Calculated properties

We ran RPBE//rev-vdW-DF2 on the reaction H2* → 2 H* on Ru(10-15) precovered with 2.4 Me-amd per nm² (1.69 nm² cell, Me-amd: N,N'-dimethylacetamidinate) (remark: an adsorbed state may be short-lived; it may split as it lands) and found that its activation barrier from the adsorbed reactant is 0.69 eV.
We ran RPBE//rev-vdW-DF2 on MoO2Cl2(a) → MoO2Cl(a) + Cl(a) on the Mo(110) surface with a preadsorbed oxygen density of 10.7 atoms/nm² (A = 1.12 nm²) (remark: the layer rearranges into a higher form than its reference, and a lower one may exist; an adsorbed state may be short-lived; it may split as it lands; the layer has a lower arrangement that the search missed; the saddle has no imaginary mode on a rigid slab; DFT didn't follow the whole path) and found that its activation barrier from the adsorbed reactant is 0.04 eV.
When HCHO(ads) → CH2(ads) + O(ads) on the Ir(100) surface is calculated with r²SCAN+rVV10//rev-vdW-DF2 (remark: the same calculation in rev-vdW-DF2 missed its lab check), the activation barrier from the adsorbed reactant is 0.92 eV and the energy of the transition state relative to the gas-phase reactant is -0.91 eV.
We ran RPBE//rev-vdW-DF2 on the reaction CH3OH* → CH3* + OH* on Rh(211) precovered with 1.7 (MeCp) per nm² (A = 1.78 nm²) (remark: the layer has a lower arrangement that the search missed; a lower path, on which other bonds change too, may exist) and found that its activation barrier from the adsorbed reactant is 1.77 eV, its reverse activation barrier from the separately adsorbed products is 2.84 eV and its energy of the transition state relative to the gas-phase reactant is 1.65 eV.
We ran r²SCAN+rVV10//rev-vdW-DF2 on the reaction Al(CH3)Cl2* → Al(CH3)Cl* + Cl* on Al/Ru-terminated RuAl(110) (remark: the same calculation in rev-vdW-DF2 missed its lab check; the slab's lower magnetic state isn't used) and found that its activation barrier from the adsorbed reactant is 0.07 eV and its energy of the transition state relative to the gas-phase reactant is -2.34 eV.
When splitting of chemisorbed AlCl2I into adsorbed AlCl2 and an iodine adatom on Al-terminated NiAl(100) is calculated with r²SCAN+rVV10//rev-vdW-DF2 (remark: the same calculation in rev-vdW-DF2 missed its lab check), the activation barrier from the adsorbed reactant is 0.22 eV and the energy of the transition state relative to the gas-phase reactant is -2.85 eV.
We ran rev-vdW-DF2 on the reaction acac* → CH3C(O)CHC(CH2)O* + H* on Al/Cu-terminated θ-CuAl2(101) (acac: acetylacetonate) (remark: this method missed its lab check) and found that its activation barrier from the adsorbed reactant is 1.04 eV.